Calculated properties

| compound | space group | measured | functional | formation energy [eV/atom] |
|---|---|---|---|---|
| Mo2AlGe3 | P4mm | - | r2SCAN | -0.2 |
| Y15Bi4Mg5AsSe15 | P4/mmm | - | r2SCAN+rVV10 | -1.6 |
| tetragonal ordered In₀.₅Al₀.₅Te | I4̄2d | - | r2SCAN+rVV10 | -0.4 |
| Al2O3 | Cmc21 | Al2O3 (α, R-3c): formation enthalpy -1675.7 kJ/mol | r2SCAN | -3.2 |
| PdPb | P63/mmc | - | r2SCAN | -0.3 |
| cubic BeCo₂Ti | Fm3̄m | - | r2SCAN | -0.3 |
| PbNb6S8 | P-3 | - | PBEsol | -1.1 |
| tetragonal InCd₃S₄ | I4̄2m | - | PBEsol | -0.5 |